With B2GP-PLYP-D3(BJ)//ωB97X-D3(BJ), we obtain for the gas-phase dissociation TiCl3(NEtMe) → TiCl3 + NEtMe (remark: not checked against measurements) an energy required to break the bond at T = 0 K of 3.41 eV. With r²SCAN-D4//ωB97X-D3(BJ), we obtain for the gas-phase dissociation Si(OH)4 → Si(OH)3 + OH (remark: not checked against measurements) an energy required to break the bond at T = 0 K of 5.60 eV. Calculations on the gas-phase dissociation GeCl3(NHtBu) → GeCl2(NHtBu) + Cl with B2GP-PLYP-D3(BJ)//ωB97X-D3(BJ) (remark: not checked against measurements) yield an energy required to break the bond at T = 0 K of 3.83 eV. Calculations on the unimolecular decomposition of SbOF2(g) to SbF2(g) and O(g) with B2GP-PLYP-D3(BJ)//ωB97X-D3(BJ) (remark: not checked against measurements) yield an energy required to break the bond at T = 0 K of 3.08 eV. Calculations on the unimolecular decomposition of C2F3(g) to C2F2(g) and F(g) (parent molecule: trifluorovinyl radical) with r²SCAN-D4//ωB97X-D3(BJ) (remark: not checked against measurements) yield an energy required to break the bond at T = 0 K of 3.56 eV. Calculations on the gas-phase dissociation Al(NMe2) → Al + NMe2 with PBE0-D3(BJ)//ωB97X-D3(BJ) (remark: not checked against measurements) yield an energy required to break the bond at T = 0 K of 3.60 eV. Calculations on the gas-phase dissociation MoCl3(OiPr) → MoCl3 + OiPr with B2GP-PLYP-D3(BJ)//ωB97X-D3(BJ) (remark: not checked against measurements) yield an energy required to break the bond at T = 0 K of 3.63 eV. With ωB97M-V//ωB97X-D3(BJ), we obtain for the gas-phase dissociation GeMe(OH)2 → Ge(OH)2 + CH3 (remark: not checked against measurements) an energy required to break the bond at T = 0 K of 0.94 eV. Calculations on the gas-phase dissociation BH(NMe2)2 → BH(NMe2) + NMe2 with CCSD(T)//ωB97X-D3(BJ) (remark: not checked against measurements) yield an energy required to break the bond at T = 0 K of 4.82 eV. With CCSD(T)//ωB97X-D3(BJ), we obtain for the gas-phase dissociation RuH(PF3) → Ru(PF3) + H (remark: not checked against measurements) an energy required to break the bond at T = 0 K of 2.92 eV. With ωB97M-V//ωB97X-D3(BJ), we obtain for the gas-phase dissociation ZnMe(OH) → Zn(OH) + CH3 (remark: not checked against measurements) an energy required to break the bond at T = 0 K of 3.27 eV. With B2GP-PLYP-D3(BJ)//ωB97X-D3(BJ), we obtain for the gas-phase dissociation N2H4 → NH2 + NH2 (parent molecule: hydrazine) (remark: not checked against measurements) an energy required to break the bond at T = 0 K of 2.63 eV.